DFT results

Calculations on a vacancy of Si next to interstitial F in 4H-SiC in P63mc (4H polytype, charge -1, spin 1, on the hexagonal site of Si, about Cs symmetry, nucleus: F with 1 C at 1.43 Å, part of the defect, 2.41 Å from the atom with the most spin) with HSE06 yield a spin-up minus spin-down electron count in the atom's Voronoi cell of 0.078 electrons, a net s-electron spin within the atom's projector augmented-wave sphere of -0.001 electrons and a spin-up minus spin-down p occupation in the atom's PAW sphere of 0.068 electrons. With PBEsol on HSE06 geometries, we obtain for Se on Si's site in diamond cubic Si in Fd-3m (charge +1, spin 1/2, about Td symmetry, nucleus: Si with 4 Si at 2.35 to 2.36 Å, 3.71 Å from the atom with the most spin, mean of 12 alike) a spin-up minus spin-down electron count in the atom's Voronoi cell of 0.009 electrons. With r²SCAN on HSE06 geometries, we obtain for a vacancy–titanium defect pair (VO–TiHf) in m-HfO2 (charge +1, spin 1/2, on the O site with 3 Hf at a mean 2.08 Å, about C1 symmetry, nucleus: Hf with 7 O at 2.06 to 2.27 Å, 3.32 Å from the atom with the most spin) a spin-up minus spin-down electron count in the atom's Voronoi cell of 0.004 electrons. Calculations on Mn on Si's site in β-Si3N4 in P63/m (charge -2, spin 5/2, about Cs symmetry, nucleus: Si with 4 N at 1.65 to 1.76 Å, 3.13 Å from the atom with the most spin, mean of 2 alike) with DD-PBE0 on HSE06 geometries yield a spin-up minus spin-down electron count in the atom's Voronoi cell of 0.014 electrons.